Simulation summary

Au₂Cr (I4/mmm) | rev-vdW-DF2 | density of states within about 0.4 eV of the Fermi energy: 0.685 states/eV per atom | maximum site-projected spin moment: 3.345 Bohr magnetons